formula & space group & theory & result \\
\hline
orthorhombic La2Pd3Si & Fmmm & DFT-r2SCAN & orbital-resolved DOS at E_F for La 5d (eV⁻¹ per La atom) 0.60; orbital-resolved DOS at E_F for La 4f (eV⁻¹ per La atom) 0.091; orbital-resolved DOS at E_F for Pd 4d (eV⁻¹ per Pd atom) 0.29; orbital-resolved DOS at E_F for Si 3p (eV⁻¹ per Si atom) 1.15 \\
Sr3Ag2Zn4 & C2/m & DFT-r2SCAN & stiffness coefficient c44 13.7 GPa; stiffness coefficient c55 13.2 GPa; stiffness coefficient c66 14.7 GPa; stiffness coefficient c15 -6.4 GPa; stiffness coefficient c25 -8.0 GPa; stiffness coefficient c35 -6.2 GPa \\
rhombohedral LiTl3U3Se8 & R-3m & r2SCAN+rVV10 & lithium electric field gradient (V_zz) 0.019 ×10²¹ V/m²; (V_xx − V_yy)/V_zz at the Li site 0.00; Li quadrupolar coupling constant C_Q (absolute value) 0.018 MHz; highest ν_NQR(Li) 0.009 MHz; thallium electric field gradient (V_zz) -5.80 ×10²¹ V/m²; (V_xx − V_yy)/V_zz at the Tl site 0.16 \\
tetragonal Y2GaSi2 & P4/mbm & DFT-r2SCAN & plasma energy 3.96 eV; square root of the mean-square Fermi velocity 6.26 ×10⁵ m/s; resistivity–mean free path product (ρλ) 20.4 ×10⁻¹⁶ Ω m²; minimum plasma energy ħω_p 3.70 eV; largest principal plasma frequency 4.08 eV; ρλ along the most favorable axis 19.7 ×10⁻¹⁶ Ω m² \\
tetragonal HfAgIn2 & P4/mmm & DFT-r2SCAN & CIE L* 80; colour parameter a* 2; CIELAB b* 0.00; metric chroma C*_ab 2 \\
tetragonal HfZrFe2 & P4/mmm & DFT-r2SCAN & E_f -0.1 eV/atom \\
ScFe4Ga8 & I4/mmm & DFT-r2SCAN & density of states at the Fermi energy 0.46 per eV per atom \\
Cs5IrO6 & C2/m & DFT-r2SCAN & Ir atomic magnetic moment μ(Ir) 0.76 Bohr magnetons \\